First-principles data

With PBEsol on HSE06 geometries, we obtain for the N-W pair (N_O–W_Hf) in HfZrO4 in Pc (polar orthorhombic phase, Hf and Zr in alternate (001) planes, charge 0, spin 1/2, on the O site with 2 Hf and 1 Zr at a mean 2.11 Å, about C1 symmetry, nucleus: W with 1 N at 1.77 Å and 5 O at 1.99 to 2.30 Å, part of the defect and with the most spin) an atomic spin population (Voronoi partitioning) of 0.704 electrons.
With r2SCAN on HSE06 geometries, we obtain for the As-B pair (As_Si–B_C) in 4H-SiC in P63mc (4H polytype, charge +1, spin 1/2, on the quasi-cubic site of C and the quasi-cubic site of Si, about C1 symmetry, nucleus: C with 4 Si at 1.89 to 1.91 Å, 3.07 Å from the atom with the most spin, mean of 2 alike) (remark: probably depends on the cell's size) an atomic spin population (Voronoi partitioning) of 0.091 electrons.
With HSE06, we obtain for Lu on Hf's site next to Zr on Hf's site in monoclinic HfO2 in P21/c (charge 0, spin 1/2, about C1 symmetry, nucleus: Hf with 7 O at 2.04 to 2.20 Å, 2.11 Å from the atom with the most spin) an atomic spin population (Voronoi partitioning) of -0.015 electrons, an atomic s spin population ρs (PAW sphere) of -0.001 electrons, a net p-electron spin within the atom's projector augmented-wave sphere of -0.001 electrons and an atomic d spin population ρd (PAW sphere) of -0.016 electrons.
Calculations on the B-Hf pair (B_Si–Hf_Si) in beta-Si3N4 (charge 0, spin 1/2, about Cs symmetry, nucleus: Si with 4 N at 1.73 to 1.76 Å, 3.2 Å from the atom with the most spin, mean of 2 alike) with HSE06 yield an atomic spin population (Voronoi partitioning) of 0.000 electrons, an atomic s spin population ρs (PAW sphere) of -0.001 electrons, a net p-electron spin within the atom's projector augmented-wave sphere of -0.001 electrons and an atomic d spin population ρd (PAW sphere) of 0.001 electrons.